{"formula": "Hf3 In1", "sg": "Pm3̄n, cubic", "case": "in the Ta₃In lattice", "xc": "r²SCAN", "DOS within ~0.2 eV of E_F [states/eV per atom]": 0.791}
{"formula": "C3 Hf1 Zr2", "sg": "P3m1, trigonal", "case": "(0001) in-plane biaxial strain of +1.6%", "xc": "RS-DDH", "computed bandgap [eV]": 0.74}
{"formula": "Cu7 Ir1", "sg": "P4/mmm, tetragonal", "xc": "N12", "DOS within ~0.2 eV of E_F [states/eV per atom]": 0.394}
{"formula": "Ca1 Cu2 In1", "sg": "Fm3̄m, cubic", "xc": "r²SCAN", "ρ [g/cm^3]": 6.399, "mean nearest-neighbour distance [Å]": 2.875, "lattice parameter a [Å]": 6.640, "average Cu-site bond length (8 nearest neighbors) [Å]": 2.875}
{"formula": "CsNaHgSe2", "sg": "I-4m2", "case": "on the lattice of CsNaHgTe2", "xc": "WC", "computed smallest direct gap [eV]": 0.513}
{"formula": "Ag₂O₃ (silver sesquioxide)", "sg": "Fdd2, orthorhombic", "xc": "MACE-MPA-0 (machine-learned potential)", "lowest ω_opt(Γ) (< 0 if imaginary) [cm-1]": 78.03}
{"formula": "Ca4 I5 P1", "sg": "C2/m, monoclinic", "xc": "GGA-PBEsol", "compression modulus [GPa]": 21}
{"formula": "Ga2 Hf1 Mg1", "sg": "P4/mmm, tetragonal", "xc": "MACE-MPA-0 (machine-learned potential)", "compression modulus [GPa]": 89}
{"formula": "As2 Ca2 Cs1 Rb1", "sg": "P4mm, tetragonal", "xc": "PET-OMat-S (machine-learned potential)", "lowest ω_opt(Γ) (< 0 if imaginary) [cm-1]": 43.46}
{"formula": "hexagonal niobium diboride", "xc": "PET-OMAD-S (machine-learned potential)", "lowest ω_opt(Γ) (< 0 if imaginary) [cm-1]": 402.1}
{"formula": "Zr3SiC", "sg": "Pm-3m", "xc": "SevenNet-l3i5 (machine-learned potential)", "compression modulus [GPa]": 141}
{"formula": "Ca1 La1 Ni1 Ru1", "sg": "Amm2, orthorhombic", "xc": "GGA-PBEsol", "DOS within ~0.2 eV of E_F [states/eV per atom]": 1.074, "mean carrier speed at the Fermi energy [10⁵ m/s]": 2.096}